Simulation summary

In2O3 with an amorphous structure, 108 O atoms, defect-free, quenched sample 7 by r2SCAN with semicore states (remark: such values missed their lab check; a learned potential made the glass) => avg. ¹⁷O QCC magnitude (C_Q, all sites) 3.16 MHz, mean absolute ¹⁷O quadrupolar coupling constant C_Q over the 44 sites coordinated by 3 metal atoms 4.47 MHz, mean absolute ¹⁷O quadrupolar coupling constant C_Q over the 64 sites coordinated by 4 metal atoms 2.26 MHz
F_i in an m-ZrO2(010) stack between TiN(001) electrodes with 5.5 O/nm² in excess, 2.4 Å inside the electrode from interface 1, 9.2×10¹³ per cm² by HSE (remark: one site in one model; the defect moves or rebonds away from this site; another form of the defect shifts it differently; only its sign was checked against measurements) => electron Schottky barrier shift (positive if the effective work function rises) 0.01 eV
AlN(10-10) fully covered with Al–NH2 and N–H groups (one adsorbate per top-layer Al or N), band of the N-H stretch of hydrogen-bonded NH bonded to three Al (one mode per cell) at the reacting site after the step N-H* + N-Hf(NH2)3* → (N)2Hf(NH2)2* + NH3 (earlier: HfCl4 binds at N-H and loses Cl as HCl, then NH3 replaces the grafted group's Cl with NH2, releasing HCl (three times)), 0.9 nm² cell by rev-vdW-DF2 (remark: not checked against measurements; the product may have lower forms) => surface-normal component of the infrared intensity per cell 29 km/mol
adsorbate-free β-Ga2O3(010), F atom (in F5W; bonded to W; F-W 1.87 Å; one of 2 alike) of reacted WF6 (split into F5W (on Ga and O) and F (on Ga)), coverage 0.73 per nm² by HSE06 ΔSCF on r2SCAN+rVV10 geometries (remark: not checked against measurements; the surface is metastable, as it has a lower form; other products may be lower) => F 1s binding energy shift relative to F bonded to W in gas-phase WF6 -2.32 eV
fluorinated m-HfO2(001) with 7.6 bridging F/nm², F atom (bonded to 3 Hf of the surface) of reacted F2 (split into 2 × F (on Hf)), coverage 0.95 per nm² by HSE06 ΔSCF on r2SCAN+rVV10 geometries (remark: its lab check passed, but had no case like this; one of several forms of this termination; the surface is metastable, as it has a lower form; other products may be lower) => F 1s binding energy (referenced to the vacuum level of the adsorbate-free surface, calibrated to one measured line) 691.49 eV
alpha-cristobalite SiO2 (101) surface carrying 4.9 × 10¹⁴ single silanols/cm², band of the bend of OH bonded to Si (mixed with the Si-O stretch of OH bonded to Si; motion of the slab's own bonds; 5 modes per cell) at the reacting site after the step O-SiMe3* + Si2Cl6 → O-Si(SiCl3)Cl2* + SiMe3Cl (earlier: SiMe3(NMe2) binds at O-H and loses NMe2 as HNMe2; SiCl3 = trichlorosilyl), 1.6 nm² cell by r2SCAN+rVV10 (remark: such values missed their lab check in r2SCAN+rVV10; the product may have lower forms) => lowest harmonic frequency in the band 850 cm-1, highest harmonic frequency in the band 902 cm-1, harmonic infrared absorption frequency for surface-normal polarisation 898 cm-1, harmonic vibrational frequency (E ∥ surface) 866 cm-1
amorphous In-Ga mixed oxide with a molar In-to-Ga ratio of 1:2, O atom (bonded to 2 In and 1 Ga; 2.74 Å from the defect) at interstitial H (charge -1; as a hydroxyl; nearest metals In at 2.5 Å, In at 2.5 Å, Ga at 2.5 Å, Ga at 2.6 Å and In at 2.6 Å) by LAK on r2SCAN geometries (remark: such values missed their lab check; a learned potential made the glass; metals trap two of the electrons, and in HSE06 such forms are almost never as stable as charge +1) => ¹⁷O quadrupolar coupling constant C_Q 5.37 MHz
[In(C3H4N2)2(OH)(H2O)3]2+ in water, octahedral, singlet, ligand bound by 2 ring N, protonated at ring N ×2; ligand, in any protonation state: pyrazole by B3LYP-D4/C-PCM with no outer waters => highest vibrational wavenumber in the harmonic approximation 3808 cm-1